Computed values

reaction Co(CH2CHCH2)* → Co* + CH2CHCH2* on CoSi2(110) by non-spin-polarized r²SCAN+rVV10//rev-vdW-DF2 in VASP (remark: the same calculation in rev-vdW-DF2 missed its lab check; these minima needn't be the lowest) → forward Eb with the local minimum just ahead of the TS on the path as initial state 0.472 eV, intrinsic reverse barrier from the local minimum adjoining the transition state on the product side 0.886 eV
the reaction cyclo[CH(SiI)CHCHCHCH]* → cyclo[CH(Si)CHCHCHCH]* + I* on ScSi(010) by non-spin-polarized r²SCAN+rVV10//rev-vdW-DF2 in VASP (remark: the same calculation in rev-vdW-DF2 missed its lab check; these minima needn't be the lowest) → forward Eb with the local minimum just ahead of the TS on the path as initial state 0.018 eV, intrinsic reverse barrier from the local minimum adjoining the transition state on the product side 1.914 eV
elementary step SiI2OH* → SiIOH* + I* on the Mo5Si3(110) surface by non-spin-polarized r²SCAN+rVV10//rev-vdW-DF2 in VASP (remark: the same calculation in rev-vdW-DF2 missed its lab check; these minima needn't be the lowest) → forward Eb with the local minimum just ahead of the TS on the path as initial state 0.335 eV, intrinsic reverse barrier from the local minimum adjoining the transition state on the product side 0.710 eV
reaction Si2Cl6* → SiCl2SiCl3* + Cl* on C54-TiSi2(131) by non-spin-polarized r²SCAN+rVV10//rev-vdW-DF2 in VASP (remark: the same calculation in rev-vdW-DF2 missed its lab check; these minima needn't be the lowest) → forward Eb with the local minimum just ahead of the TS on the path as initial state 0.152 eV, intrinsic reverse barrier from the local minimum adjoining the transition state on the product side 1.419 eV
the reaction OC(O)CHC(O)O* + O* → OC(O)CC(O)O* + OH* on Pt(111) by non-spin-polarized r²SCAN+rVV10//rev-vdW-DF2 in VASP (remark: the same calculation in rev-vdW-DF2 missed its lab check; these minima needn't be the lowest) → forward Eb with the local minimum just ahead of the TS on the path as initial state 1.077 eV, intrinsic reverse barrier from the local minimum adjoining the transition state on the product side 1.406 eV
the reaction CH2NH* → CHNH* + H* on D023-ZrAl3(110) by non-spin-polarized r²SCAN+rVV10//rev-vdW-DF2 in VASP (remark: the same calculation in rev-vdW-DF2 missed its lab check; these minima needn't be the lowest) → forward Eb with the local minimum just ahead of the TS on the path as initial state 0.796 eV, intrinsic reverse barrier from the local minimum adjoining the transition state on the product side 0.204 eV